When substitutional Sn on the Fe site (next to 4 Fe and 4 Ga) in D03 Fe₃Ga (1 in 24) is calculated with DFT-PBEsol (remark: doubtful: the average over energy may be far from the value at the Fermi level itself, and can even change the other way), the near-Fermi-level density of states (DOS, window half-width ≈ 0.4 eV) is 0.890 states/eV per atom.
We ran DFT-HSE06 on a neutral Ge interstitial in ZrGe in Cmcm (24-atom cell) and found that its near-Fermi-level density of states (DOS, window half-width ≈ 0.4 eV) is 0.311 states/eV per atom.
We ran HISS on Sc₂SbSe in Pnma and found that its near-Fermi-level density of states (DOS, window half-width ≈ 0.4 eV) is 0.364 states/eV per atom.
We ran r²SCAN+D3(BJ) on Sn substituting for In (14-fold site) in Ca4MgIn3 in R-3m (1 in 12) and found that its near-Fermi-level density of states (DOS, window half-width ≈ 0.4 eV) is 0.423 states/eV per atom.
We ran MS0 on substitutional W on the Mo site in Ti₂MoPd in P4/mmm (1 in 8) and found that its near-Fermi-level density of states (DOS, window half-width ≈ 0.4 eV) is 0.697 states/eV per atom.
When Zn substituting for Al (next to 6 Al and 8 Ru) in Ru3PtAl4 in Pmmm (1 in 16) is calculated with DFT-r2SCAN, the near-Fermi-level density of states (DOS, window half-width ≈ 0.4 eV) is 0.534 states/eV per atom.
We ran DFT-HSE06 on substitutional Sb on the Ta site (site 2 of 2) in Ta₂NbWS₈ in P3m1 (1 in 6) and found that its near-Fermi-level density of states (DOS, window half-width ≈ 0.4 eV) is 0.399 states/eV per atom.
We ran DFT-HSE06 on L12 VCo₃ and found that its near-Fermi-level density of states (DOS, window half-width ≈ 0.4 eV) is 0.355 states/eV per atom.
When substitutional Ag on the Ni site (next to 6 Co, 4 Cr and 2 Ni) in Cr₂Co₃Ni₃ in Pmmm (1 in 12) is calculated with r²SCAN+rVV10, the near-Fermi-level density of states (DOS, window half-width ≈ 0.4 eV) is 1.192 states/eV per atom, the spin polarization near E_F is 23.28 %, the net spin magnetization integrated over the cell is 41.25 Bohr magnetons and the maximum atom-resolved spin moment is 2.564 Bohr magnetons.
When Sc₅Ti₃N₈ in R3̄m is calculated with DFT-HSE06, the near-Fermi-level density of states (DOS, window half-width ≈ 0.4 eV) is 0.210 states/eV per atom, the VRH shear modulus G is 196.8 GPa, the VRH-averaged elastic modulus E is 468.1 GPa, the C11 is 512.9 GPa, the C12 is 120.6 GPa and the C13 is 117.5 GPa.
We ran WC on Ca₄Bi₂Sb in I4̄2d and found that its near-Fermi-level density of states (DOS, window half-width ≈ 0.4 eV) is 0.599 states/eV per atom.
We ran TM on plutonium trihydride (PuH₃) in P3̄m1 and found that its near-Fermi-level density of states (DOS, window half-width ≈ 0.4 eV) is 0.626 states/eV per atom and its maximum atom-resolved spin moment is 4.784 Bohr magnetons.
When Hf₂NbSiC₄ in Pmc2₁ is calculated with DFT-r2SCAN, the near-Fermi-level density of states (DOS, window half-width ≈ 0.4 eV) is 0.323 states/eV per atom.
We ran DFT-r2SCAN on substitutional N on the C site (site 4 of 5) in Ta₃NbC₄ in R3̄m (4.17% N) and found that its near-Fermi-level density of states (DOS, window half-width ≈ 0.4 eV) is 0.315 states/eV per atom.
We ran DFT-PBEsol on Pd3Se in Cmcm and found that its near-Fermi-level density of states (DOS, window half-width ≈ 0.4 eV) is 0.619 states/eV per atom.
We ran DFT-PBEsol on Ti₁₀B₅CSi₄ in Pm and found that its near-Fermi-level density of states (DOS, window half-width ≈ 0.4 eV) is 0.489 states/eV per atom and its excess enthalpy over a mechanical mixture of R3̄m Ti₅C₃Si₂ and R3̄m Ti₅B₃Si₂ is 0.255 meV per atom.
We ran DFT-HSE06 on RuSn2 in I4/mcm and found that its near-Fermi-level density of states (DOS, window half-width ≈ 0.4 eV) is 0.461 states/eV per atom.
We ran DFT-HSE06 on HfCrAl₆ in P4/mmm and found that its near-Fermi-level density of states (DOS, window half-width ≈ 0.4 eV) is 0.246 states/eV per atom, its spin polarization near E_F is -30.04 % and its maximum atom-resolved spin moment is 3.355 Bohr magnetons.
When substitutional Hf on the Nb site in 2H-niobium diselenide (1 in 8) is calculated with r²SCAN+D3(BJ) (remark: doubtful: the cells may differ in a second way, such as a distortion that only some of them made, so their differences needn't come from the stated change), the near-Fermi-level density of states (DOS, window half-width ≈ 0.4 eV) is 0.594 states/eV per atom.
When CaZn₃Ge₂ in C2/m is calculated with vdW-DF2, the near-Fermi-level density of states (DOS, window half-width ≈ 0.4 eV) is 0.229 states/eV per atom.
When a neutral Fe vacancy in MnZnFe4O8 in F-43m (28-atom cell) is calculated with DFT-PBEsol, the near-Fermi-level density of states (DOS, window half-width ≈ 0.4 eV) is 0.737 states/eV per atom, the spin polarization near E_F is -60.61 %, the net spin magnetization integrated over the cell is 19.72 Bohr magnetons and the maximum atom-resolved spin moment is 3.481 Bohr magnetons.
When substitutional Ti on the Nb site in NbVSb₄ in Cm (1 in 6) is calculated with DFT-r2SCAN, the near-Fermi-level density of states (DOS, window half-width ≈ 0.4 eV) is 0.350 states/eV per atom.
We ran DFT (LDA) on Hf2Zr2NbS10 in P-3m1 and found that its near-Fermi-level density of states (DOS, window half-width ≈ 0.4 eV) is 0.221 states/eV per atom.
We ran AM05 on SrMgPdGe2 in I-4m2 and found that its near-Fermi-level density of states (DOS, window half-width ≈ 0.4 eV) is 0.379 states/eV per atom.
We ran DFT-PBEsol on Se substituting for Bi (site 2 of 2) in rhombohedral BaBiO3 in R-3 (1 in 6) and found that its near-Fermi-level density of states (DOS, window half-width ≈ 0.4 eV) is 0.123 states/eV per atom.
When a neutral Fe vacancy in Ca2FeIrO6 in C2/m (40-atom cell) is calculated with DFT-HSE06 (remark: not the ground state), the near-Fermi-level density of states (DOS, window half-width ≈ 0.4 eV) is 0.089 states/eV per atom, the spin polarization near E_F is 44.17 %, the net spin magnetization integrated over the cell is 23.37 Bohr magnetons and the maximum atom-resolved spin moment is 4.122 Bohr magnetons.
When Hf2ZrTiN4 in R-3m is calculated with r²SCAN+D3(BJ)-ATM, the near-Fermi-level density of states (DOS, window half-width ≈ 0.4 eV) is 0.327 states/eV per atom.
When substitutional Sn on the Zn site in AuCu₃Zn₄ in P4/mmm (1 in 16) is calculated with DFT-r2SCAN, the near-Fermi-level density of states (DOS, window half-width ≈ 0.4 eV) is 0.234 states/eV per atom.
We ran DFT-HSE06 on substitutional In on the Zn site (8-fold site) in Ca₂Zn₃Ga₄Sn in C222 (1 in 9) and found that its near-Fermi-level density of states (DOS, window half-width ≈ 0.4 eV) is 0.207 states/eV per atom.
When substitutional N on the C site (site 3 of 4) in disilicon carbide (Si₂C) in Cm (12.5% N) is calculated with HISS, the near-Fermi-level density of states (DOS, window half-width ≈ 0.4 eV) is 0.064 states/eV per atom.
We ran DFT-HSE06 on Y₂CoAl in P4/mmm and found that its near-Fermi-level density of states (DOS, window half-width ≈ 0.4 eV) is 0.402 states/eV per atom, its spin polarization near E_F is 17.93 % and its maximum atom-resolved spin moment is 1.776 Bohr magnetons.
When Sn₂Mo₂S₇Te in Cm is calculated with DFT-PBEsol, the near-Fermi-level density of states (DOS, window half-width ≈ 0.4 eV) is 0.404 states/eV per atom.